Computed values

- Th2Al, (101) film, about 9 Å thick, with Au for the outermost Al: DFT (r2SCAN) work function Φ 3.2 eV
- Zr2HfCN2 [P-3m1]: DFT (PBE) near-Fermi-level density of states (DOS, window half-width ≈ 0.4 eV) 0.286 states/eV per atom
- Ge2SiN4 [Pm], neutral antisite silicon on the germanium sublattice (Si_Ge) (site 2 of 4), 28-atom supercell, referenced to the pure elements: r²SCAN+D3(BJ) (remark: doubtful: it includes the strain energy of another functional's geometry) E_form -2.9 eV
- PbTiSrBaO6 [Cm]: DFT (PBE) ΔEf -2.4 eV atom⁻¹
- In4Se3S [C2/m], 2D form, layer count 2: MACE-MPA-0+D3(BJ) (machine-learned potential) cleavage energy 0.3 J/m²
- Li2ClBr [P3m1], neutral Li vacancy (next to 1 Br and 3 Cl), 36-atom cell: DFT (PBEsol) (remark: doubtful: the moment doesn't fit the electron count, so bands are partly filled on this k-mesh) total spin moment per cell 0.854 μ_B, maximum atom-resolved spin moment 0.151 μ_B
- TiAu2MgGe2 [R3m], (11-20) surface plane, d_slab = 6.4 Å: RPBE conduction band minimum below the vacuum level 4.2 eV
- H4PF [P63mc], oxygen substitutional on fluorine (O_F), substitution level 1/6: PBEsol0 (remark: doubtful) calculated largest spacing between adjacent energy levels near the Fermi level 3.796 eV
- NbMo [Cmmm], (010) surface, 9.1 Å film: DFT (PBEsol) E_surf 2.7 J/m²
- SiSn [P-6m2], (0001) surface plane, H-passivated thin film, t = 21.1 Å: hybrid DFT (HSE06) ionization energy 4.7 eV
- Cu2Sb [P4/nmm], Pb substituting for Sb, 1 in 8: DFT-LDA near-Fermi-level density of states (DOS, window half-width ≈ 0.4 eV) 0.300 states/eV per atom
- ZrHfSeS5 [Pm]: SevenNet-l3i5+D3(BJ) (machine-learned potential) incompressibility 30 GPa